When C-substituted t-phase Hf0.5Zr0.5O2 (space group P42/nmc), 3.12% of anion sites C, 3.12% of O sites vacant for charge compensation (stress-free, one quasi-random Hf16Zr16C2O60 cell) is calculated with GGA-PBEsol (remark: not checked against measurements), the shortest pseudocubic lattice parameter is 5.073 Å, the intermediate pseudocubic lattice parameter is 5.077 Å and the largest pseudocubic lattice parameter is 5.129 Å. We ran GGA-PBEsol on antipolar orthorhombic (Pbca) Hf0.5Zr0.5O2 with Ba on 6.25% of the cation sites and compensating vacancies on 3.12% of the O sites (clamped to the polar phase's (111) plane at 0% biaxial strain, in its own lowest orientation, one quasi-random Hf15Zr15Ba2O62 cell) (remark: not checked against measurements) and found that its shortest pseudocubic lattice parameter is 5.010 Å, its intermediate pseudocubic lattice parameter is 5.126 Å and its largest pseudocubic lattice parameter is 5.286 Å. We ran r2SCAN+rVV10 on yttrium and vanadium co-doped o-HfO2 (Pbcn), dopant contents 9.38% Y and 9.38% V of cation sites (stress-free, one quasi-random Hf26Y3V3O64 cell) (remark: not checked against measurements) and found that its shortest pseudocubic lattice parameter is 4.919 Å, its intermediate pseudocubic lattice parameter is 5.171 Å and its largest pseudocubic lattice parameter is 5.652 Å. When polar orthorhombic (Pca21) Hf0.5Zr0.5O2 with Lu on 6.25% of the cation sites and compensating vacancies on 1.56% of the O sites (clamped to the polar phase's (111) plane at -2% biaxial strain, in its own lowest orientation, one quasi-random Hf15Zr15Lu2O63 cell) is calculated with r2SCAN+rVV10 (remark: not checked against measurements), the shortest pseudocubic lattice parameter is 5.026 Å, the intermediate pseudocubic lattice parameter is 5.055 Å and the largest pseudocubic lattice parameter is 5.205 Å. We ran GGA-PBEsol on tetragonal (P42/nmc) HfO2 co-doped with 3.12 at.% Y and 3.12 at.% V (cation basis) (stress-free, one quasi-random Hf30YVO64 cell) (remark: not checked against measurements; the tetragonal cell is distorted, and is tetragonal only on average) and found that its shortest pseudocubic lattice parameter is 5.058 Å, its intermediate pseudocubic lattice parameter is 5.068 Å and its largest pseudocubic lattice parameter is 5.193 Å. When non-polar orthorhombic (Pbcn) Hf0.5Zr0.5O2 with N on 1.56% of the anion sites and F on 1.56% of the anion sites (stress-free, one quasi-random Hf16Zr16O62NF cell) is calculated with r²SCAN (remark: not checked against measurements), the shortest pseudocubic lattice parameter is 4.952 Å, the intermediate pseudocubic lattice parameter is 5.232 Å and the largest pseudocubic lattice parameter is 5.731 Å. We ran r²SCAN on antipolar orthorhombic (Pbca) Hf0.25Zr0.75O2 with Ga on 6.25% of the cation sites and compensating vacancies on 1.56% of the O sites (stress-free, one quasi-random Zr23Hf7Ga2O63 cell) (remark: not checked against measurements) and found that its shortest pseudocubic lattice parameter is 5.028 Å, its intermediate pseudocubic lattice parameter is 5.090 Å and its largest pseudocubic lattice parameter is 5.239 Å. We ran GGA-PBEsol on Al:HfO2 in the antipolar Pbca phase, 12.5 cation% Al, with compensating V_O on 3.12% of O sites (clamped to the polar phase's (001) plane at 0% biaxial strain, in its own lowest orientation, one quasi-random Hf28Al4O62 cell) (remark: not checked against measurements) and found that its shortest pseudocubic lattice parameter is 4.976 Å, its intermediate pseudocubic lattice parameter is 4.985 Å and its largest pseudocubic lattice parameter is 5.243 Å. When orthorhombic antipolar ZrO2 (space group No. 61, Pbca) containing uncompensated oxygen vacancies on 1.56% of the O sublattice (clamped to the polar phase's (111) plane at +2% biaxial strain, in its own lowest orientation, Zr32O63 cell) is calculated with r²SCAN (remark: not checked against measurements), the shortest pseudocubic lattice parameter is 5.100 Å, the intermediate pseudocubic lattice parameter is 5.127 Å and the largest pseudocubic lattice parameter is 5.317 Å. When polar orthorhombic (Pca21) ZrO2 with Ba on 6.25% of the cation sites and compensating vacancies on 3.12% of the O sites (clamped to the polar phase's (001) plane at -2% biaxial strain, in its own lowest orientation, one quasi-random Zr30Ba2O62 cell) is calculated with DFT-LDA (remark: not checked against measurements), the shortest pseudocubic lattice parameter is 4.911 Å, the intermediate pseudocubic lattice parameter is 5.149 Å and the largest pseudocubic lattice parameter is 5.276 Å. We ran DFT-LDA on N:ZrO2 (antipolar Pbca, N on 3.12% of anion sites, compensating V_O on 1.56% of O sites) (clamped to the polar phase's (001) plane at +2% biaxial strain, in its own lowest orientation, Zr32O61N2 cell) (remark: not checked against measurements) and found that its shortest pseudocubic lattice parameter is 4.917 Å, its intermediate pseudocubic lattice parameter is 5.120 Å and its largest pseudocubic lattice parameter is 5.312 Å. We ran GGA-PBEsol on Ti-doped tetragonal Hf0.25Zr0.75O2 (P42/nmc) with 3.12% of the cation sites substituted (stress-free, one quasi-random Zr24Hf7TiO64 cell) (remark: not checked against measurements) and found that its shortest pseudocubic lattice parameter is 5.059 Å, its intermediate pseudocubic lattice parameter is 5.059 Å and its largest pseudocubic lattice parameter is 5.175 Å. We ran GGA-PBEsol on antipolar orthorhombic (Pbca) ZrO2 (clamped to the polar phase's (101) plane at 0% biaxial strain, in its own lowest orientation) (remark: not checked against measurements) and found that its shortest pseudocubic lattice parameter is 5.051 Å, its intermediate pseudocubic lattice parameter is 5.068 Å and its largest pseudocubic lattice parameter is 5.242 Å. We ran r²SCAN on Be:Hf0.5Zr0.5O2 in the antipolar Pbca phase, 3.12 cation% Be, with compensating V_O on 1.56% of O sites (clamped to the polar phase's (001) plane at +2% biaxial strain, in its own lowest orientation, one quasi-random Zr16Hf15BeO63 cell) (remark: not checked against measurements) and found that its shortest pseudocubic lattice parameter is 4.951 Å, its intermediate pseudocubic lattice parameter is 5.150 Å and its largest pseudocubic lattice parameter is 5.366 Å. We ran GGA-PBEsol on Er:ZrO2 in the antipolar Pbca phase, 6.25 cation% Er, with compensating V_O on 1.56% of O sites (clamped to the polar phase's (001) plane at -2% biaxial strain, in its own lowest orientation, one quasi-random Zr30Er2O63 cell) (remark: not checked against measurements) and found that its shortest pseudocubic lattice parameter is 4.963 Å, its intermediate pseudocubic lattice parameter is 5.159 Å and its largest pseudocubic lattice parameter is 5.269 Å. We ran r²SCAN on Y:Hf0.75Zr0.25O2 in the antipolar Pbca phase, 12.5 cation% Y, with compensating V_O on 3.12% of O sites (stress-free, one quasi-random Hf21Zr7Y4O62 cell) and found that its shortest pseudocubic lattice parameter is 5.065 Å, its intermediate pseudocubic lattice parameter is 5.130 Å and its largest pseudocubic lattice parameter is 5.262 Å. When (Y, Mo):Hf0.5Zr0.5O2, antipolar orthorhombic Pbca, Y/(all cations) = 12.5%, Mo/(all cations) = 6.25% (stress-free, one quasi-random Hf13Zr13Y4Mo2O64 cell) is calculated with DFT-LDA (remark: not checked against measurements), the shortest pseudocubic lattice parameter is 4.998 Å, the intermediate pseudocubic lattice parameter is 5.042 Å and the largest pseudocubic lattice parameter is 5.211 Å. We ran GGA-PBEsol on Sn-doped antipolar orthorhombic Pbca HfO2 with 6.25% of the cation sites occupied by Sn (clamped to the polar phase's (001) plane at +2% biaxial strain, in its own lowest orientation, one quasi-random Hf30Sn2O64 cell) (remark: not checked against measurements) and found that its shortest pseudocubic lattice parameter is 4.914 Å, its intermediate pseudocubic lattice parameter is 5.117 Å and its largest pseudocubic lattice parameter is 5.339 Å. When monoclinic (P21/c) ZrO2 with Mg on 3.12% of the cation sites, compensating vacancies on 1.56% of the O sites and uncompensated vacancies on 3.12% of the O sites (stress-free, one quasi-random Zr31MgO61 cell) is calculated with GGA-PBEsol (remark: not checked against measurements), the shortest pseudocubic lattice parameter is 5.132 Å, the intermediate pseudocubic lattice parameter is 5.188 Å and the largest pseudocubic lattice parameter is 5.293 Å. We ran GGA-PBEsol on antipolar orthorhombic (Pbca) HfO2 with La on 6.25% of the cation sites and Nb on 6.25% of the cation sites (clamped to the polar phase's (001) plane at +2% biaxial strain, in its own lowest orientation, one quasi-random Hf28La2Nb2O64 cell) (remark: not checked against measurements) and found that its shortest pseudocubic lattice parameter is 4.947 Å, its intermediate pseudocubic lattice parameter is 5.158 Å and its largest pseudocubic lattice parameter is 5.357 Å. We ran DFT-LDA on polar orthorhombic (Pca21) Hf0.5Zr0.5O2 (clamped to the polar phase's (011) plane at -3% biaxial strain, in its own lowest orientation, one quasi-random Hf16Zr16O64 cell) (remark: not checked against measurements) and found that its shortest pseudocubic lattice parameter is 5.009 Å, its intermediate pseudocubic lattice parameter is 5.014 Å and its largest pseudocubic lattice parameter is 5.042 Å. We ran GGA-PBEsol on polar orthorhombic (Pca21) Hf0.5Zr0.5O2 with Ba on 3.12% of the cation sites and compensating vacancies on 1.56% of the O sites (clamped to the polar phase's (111) plane at 0% biaxial strain, in its own lowest orientation, one quasi-random Zr16Hf15BaO63 cell) (remark: not checked against measurements) and found that its shortest pseudocubic lattice parameter is 5.040 Å, its intermediate pseudocubic lattice parameter is 5.080 Å and its largest pseudocubic lattice parameter is 5.261 Å. We ran r2SCAN+rVV10 on Tm:Hf0.5Zr0.5O2 in the antipolar Pbca phase, 6.25 cation% Tm, with compensating V_O on 1.56% of O sites (stress-free, one quasi-random Hf15Zr15Tm2O63 cell) (remark: not checked against measurements) and found that its shortest pseudocubic lattice parameter is 5.026 Å, its intermediate pseudocubic lattice parameter is 5.091 Å and its largest pseudocubic lattice parameter is 5.250 Å. We ran r2SCAN+rVV10 on antipolar orthorhombic (Pbca) Hf0.75Zr0.25O2 with Ti on 6.25% of the cation sites (stress-free, one quasi-random Hf23Zr7Ti2O64 cell) (remark: not checked against measurements) and found that its shortest pseudocubic lattice parameter is 4.982 Å, its intermediate pseudocubic lattice parameter is 5.042 Å and its largest pseudocubic lattice parameter is 5.212 Å. When ZrO2:Y,Gd (P21/c monoclinic), Y on 3.12% and Gd on 3.12% of cation sites, compensating vacancies on 1.56% of O sites (stress-free, one quasi-random Zr30YGdO63 cell) is calculated with r2SCAN+rVV10 (remark: not checked against measurements), the shortest pseudocubic lattice parameter is 5.170 Å, the intermediate pseudocubic lattice parameter is 5.233 Å and the largest pseudocubic lattice parameter is 5.326 Å. When Sr:HfO2 in the antipolar Pbca phase, 3.12 cation% Sr, with compensating V_O on 1.56% of O sites (clamped to the polar phase's (001) plane at +2% biaxial strain, in its own lowest orientation, one quasi-random Hf31SrO63 cell) is calculated with r²SCAN (remark: not checked against measurements), the shortest pseudocubic lattice parameter is 4.948 Å, the intermediate pseudocubic lattice parameter is 5.136 Å and the largest pseudocubic lattice parameter is 5.364 Å. When magnesium and molybdenum co-doped o-HfO2 (Pbcn), dopant contents 3.12% Mg and 3.12% Mo of cation sites (stress-free, one quasi-random Hf30MgMoO64 cell) is calculated with DFT-LDA (remark: not checked against measurements), the shortest pseudocubic lattice parameter is 4.869 Å, the intermediate pseudocubic lattice parameter is 5.139 Å and the largest pseudocubic lattice parameter is 5.640 Å. When antipolar orthorhombic (Pbca) Hf0.5Zr0.5O2 with Sc on 6.25% of the cation sites and P on 6.25% of the cation sites (stress-free, one quasi-random Hf14Zr14Sc2P2O64 cell) is calculated with DFT-LDA (remark: not checked against measurements), the shortest pseudocubic lattice parameter is 4.984 Å, the intermediate pseudocubic lattice parameter is 5.032 Å and the largest pseudocubic lattice parameter is 5.159 Å. When polar orthorhombic (Pca21) HfO2 with Ba on 6.25% of the cation sites and compensating vacancies on 3.12% of the O sites (clamped to the polar phase's (001) plane at +2% biaxial strain, in its own lowest orientation, one quasi-random Hf30Ba2O62 cell) is calculated with r2SCAN+rVV10 (remark: not checked against measurements), the shortest pseudocubic lattice parameter is 4.974 Å, the intermediate pseudocubic lattice parameter is 5.114 Å and the largest pseudocubic lattice parameter is 5.384 Å. When (Mg, Mo):HfO2, antipolar orthorhombic Pbca, Mg/(all cations) = 6.25%, Mo/(all cations) = 6.25% (stress-free, one quasi-random Hf28Mg2Mo2O64 cell) is calculated with r²SCAN (remark: not checked against measurements), the shortest pseudocubic lattice parameter is 4.986 Å, the intermediate pseudocubic lattice parameter is 5.053 Å and the largest pseudocubic lattice parameter is 5.210 Å. We ran r2SCAN+rVV10 on strontium-doped Hf0.25Zr0.75O2, monoclinic P21/c polymorph, 6.25% cation-site substitution, 3.12% of O sites vacant as compensation (stress-free, one quasi-random Zr23Hf7Sr2O62 cell) (remark: not checked against measurements) and found that its shortest pseudocubic lattice parameter is 5.122 Å, its intermediate pseudocubic lattice parameter is 5.257 Å and its largest pseudocubic lattice parameter is 5.294 Å. We ran r2SCAN+rVV10 on Ce-doped antipolar orthorhombic Pbca HfO2 with 12.5% of the cation sites occupied by Ce (clamped to the polar phase's (111) plane at +2% biaxial strain, in its own lowest orientation, one quasi-random Hf28Ce4O64 cell) (remark: not checked against measurements) and found that its shortest pseudocubic lattice parameter is 5.109 Å, its intermediate pseudocubic lattice parameter is 5.143 Å and its largest pseudocubic lattice parameter is 5.303 Å.